[r2SCAN+rVV10//rev-vdW-DF2] surface reaction SiBr₃N(CH₃)₂(a) → N(CH₃)₂(a) + SiBr₃(a) on ZrSi₂(021) terminated by Si (cell with c < a < b) (remark: not checked against measurements): energy change of the surface reaction, each species adsorbed on its own = -1.47 eV
[optB88-vdW//rev-vdW-DF2] CF₂CCHC(CF₂)O* → CFCCHC(CF₂)O* + F* step on a θ-CuAl₂(101) slab with mixed Al/Cu termination (remark: not checked against measurements; the surface itself rearranges): energy change of the surface reaction, each species adsorbed on its own = -1.62 eV
[PBE0-D3(BJ) on r2SCAN+rVV10 geometries] amorphous Si₃₀B₈O₇₂ (borosilicate glass, 4 B : 15 Si), reaction B-O + H2 → B-H + H-O of one molecule with one B-O bond, one representative 1.36 Å B–O bond in a 149° B–O–Si linkage, with 3 O ligands on the attacked B and 1 B and 1 Si on the leaving O (remark: the same calculation in r2SCAN+rVV10 missed its lab check on reaction energies; the glass is a bond-switching model): reaction energy relative to the gas-phase molecule and the pristine glass (negative = exothermic) = 0.94 eV
[r2SCAN+rVV10//rev-vdW-DF2] the reaction N(CH3)3* → CH3N(CH2)CH3* + H* on Al-terminated NiAl(100) (remark: not checked against measurements): energy change of the surface reaction, each species adsorbed on its own = -0.79 eV
[rev-vdW-DF2] the reaction HCOOH* → HCOO* + H* on Ru(10-15) precovered with 1.8 (Cp) per nm², 1.69 nm² cell (remark: not checked against measurements): energy change of the surface reaction, each species adsorbed on its own = -1.54 eV
[r2SCAN+rVV10] β-ZrF₄(-111) slab, ligand transfer F* + In(CH3)3 → CH3* + InF(CH3)2, which hands CH3 to a top Zr atom (originally bonded to 6 F), cell area 1.80 nm² (remark: not checked against measurements): energy change of reaction, separated reactants to products after desorption = 1.12 eV, reaction energy to the adsorbed products, referenced to the separated reactants, excluding desorption = -1.08 eV, ΔE_des of the gaseous product = 2.20 eV
[optB88-vdW//rev-vdW-DF2] the reaction Cu(P(CH3)3)(Cp)* + O* → Cu(cyclo[CCHCHCHCH])(P(CH3)3)* + OH* on Cu(111) (remark: this method puts whole depositions too far uphill; an adsorbate's ring lies on the surface, and has nearly left its metal): energy change of the surface reaction, each species adsorbed on its own = -0.41 eV
[r2SCAN+rVV10//rev-vdW-DF2] loss of the CH₃C(O)CHC(CH₂)O ligand from Rh(CH₃C(O)CHC(CH₂)O)* to the Rh(100) surface, leaving Rh* (remark: this method puts whole depositions too far uphill): energy change of the surface reaction, each species adsorbed on its own = -0.01 eV
[r2SCAN on r2SCAN+rVV10 geometries] non-crystalline GeS₂, reaction S-S + NH3 → S-NH2 + H-S of one molecule with one S-S bond, chosen typical bond 2.02 Å, attacked S 1×S + 1×Ge, leaving S 1×S + 1×Ge at 105° to the bond (remark: the same calculation in r2SCAN+rVV10 missed its lab check on reaction energies; a learned potential made the glass): reaction energy relative to the gas-phase molecule and the pristine glass (negative = exothermic) = 0.59 eV
[rev-vdW-DF2//r2SCAN+rVV10] pristine W(110) surface, reaction CCTBA → CO* + C11H10Co2O5* (dissociative adsorption), surface supercell of 1.13 nm² (remark: not checked against measurements): reaction energy with the separated reactants as the zero of energy, to the product = -5.25 eV, reaction energy at the most stable site found, from separated reactants to product = -7.90 eV
[HSE06-D3(BJ)//r2SCAN+rVV10] otherwise clean Ge(001)-2×1, strained by +1.5% in its plane, reaction SiH2Cl* → SiH2* + Cl* (decomposition of an adsorbed fragment; the group's Cl moves to a surface Ge atom that is three or more bonds from its site, and its Si atom bonds to a surface Ge atom that is two bonds from its site) at the two atoms of one dimer (Ge-SiH2Cl and Ge-Cl), 2.64 nm² cell (remark: not checked against measurements; a state with two lone dangling bonds may have a lower, spin-polarized form): ΔE_rxn = 0.46 eV
[r2SCAN+rVV10//rev-vdW-DF2] *C₂H₅ + *O → *C₂H₄ + *OH on Ir(100) (remark: not checked against measurements): energy change of the surface reaction, each species adsorbed on its own = -0.71 eV
[rev-vdW-DF2] surface reaction SiCl₃_ads → SiCl₂_ads + Cl_ads on tetragonal MoSi₂(110) terminated by both Mo and Si atoms (remark: not checked against measurements): energy change of the surface reaction, each species adsorbed on its own = -0.19 eV
[rev-vdW-DF2] reaction cyclo[C(CH3)N(CH3)SiN(CH3)]* → SiN(C(CH3)(NCH3))(CH3)* on Ni/Si-terminated NiSi(010) (axes b < a < c) (remark: not checked against measurements): energy change of the surface reaction, each species adsorbed on its own = -0.43 eV
[RPBE//r2SCAN+rVV10] Si(001)-(2×1), bare except at the reaction site, reaction CH2* → CH* + H* (decomposition of an adsorbed fragment; the group's H moves to a surface Si atom that is two bonds from its site) bridging the two atoms of one dimer (Si and Si), surface supercell of 2.36 nm² (remark: not checked against measurements): ΔE_rxn = 0.76 eV, best-site reaction energy to the product, among the sites sampled = 0.67 eV
[RPBE//r2SCAN+rVV10] hydroxylated α-phase Al₂O₃(0001) at 15.3 bridging OH per nm², reaction O-H* + O-Ta(NtBu)(NEt2)2* → (O)2Ta(NtBu)(NEt2)* + HNEt2 (later ligand exchange; following O-H* + Ta(NtBu)(NEt2)3 → O-Ta(NtBu)(NEt2)2* + HNEt2; the grafted Ta is bonded to one O and two OH of the surface), simulation cell of area 1.37 nm² (remark: not checked against measurements): energy of the separated products relative to the initial state = 0.07 eV, reaction energy to the separated products, at the best site found = -1.22 eV, reaction energy excluding product desorption = 0.04 eV, volatile by-product desorption energy = 0.03 eV
[RPBE//rev-vdW-DF2] reaction Hf(N(CH3)2)3(Cp)* + H* → Hf(N(CH3)2)3* + CpH* on Hf/N-terminated HfN(100) (remark: this method puts whole depositions too far uphill): energy change of the surface reaction, each species adsorbed on its own = -0.81 eV
[optB88-vdW//rev-vdW-DF2] surface reaction PFO_ads → PO_ads + F_ads on single-crystal Co(0001) (remark: not checked against measurements): energy change of the surface reaction, each species adsorbed on its own = -0.08 eV
[optB88-vdW//rev-vdW-DF2] the reaction SiHCl3* → SiHCl2* + Cl* on Co/Si-terminated CoSi(100) precovered with 1.9 (Cp) per nm², 1.56 nm² cell (remark: not checked against measurements): energy change of the surface reaction, each species adsorbed on its own = -1.19 eV
[ωB97M-V//r2SCAN+rVV10] otherwise clean GaSb(110), reaction H* + H* → H2(g) (recombinative desorption) at two top atoms that face each other across a trough (Ga-H and Sb-H), 1.58 nm² cell (remark: not checked against measurements): E_rxn to fully separated products = -0.32 eV, reaction energy, final state = products on the surface before desorption = -0.43 eV, energy of desorption of the gaseous product = 0.11 eV
[r2SCAN+rVV10] amorphous Si₄₀O₇₀ (SiOₓ, x = 1.75), reaction Si-Si + HBr → Si-Br + H-Si of one molecule with one Si-Si bond, mean value for 3 representative bonds (remark: this method missed its lab check on reaction energies; the glass is a bond-switching model; many such bonds gave no path): reaction energy relative to the gas-phase molecule and the pristine glass (negative = exothermic) = 1.13 eV
[r2SCAN+rVV10] non-crystalline Zn₂SiO₄, reaction Si-O + H2 → Si-H + H-O of one molecule with one Si-O bond, mean value for 3 representative bonds (remark: this method missed its lab check on reaction energies; a learned potential made the glass; the search is unsure in glasses with a metal; reducing the cations instead may be far more favourable; many such bonds gave no path; at some sites the attacked bond doesn't fully break): reaction energy relative to the gas-phase molecule and the pristine glass (negative = exothermic) = 1.14 eV
[RPBE//rev-vdW-DF2] reaction H2* → 2 H* on Ru/Si-terminated CsCl-type RuSi(110) precovered with 14.4 Si per nm², A = 0.97 nm² (remark: not checked against measurements; the surface itself rearranges): energy change of the surface reaction, each species adsorbed on its own = -0.41 eV
[optB88-vdW//rev-vdW-DF2] the reaction Ni(tmeda)Cl2* + AlCl2* → Ni(tmeda)Cl* + AlCl3* on Al-terminated Ni2Al3(10-11), tmeda: tetramethylethylenediamine (remark: this method puts whole depositions too far uphill): energy change of the surface reaction, each species adsorbed on its own = -0.70 eV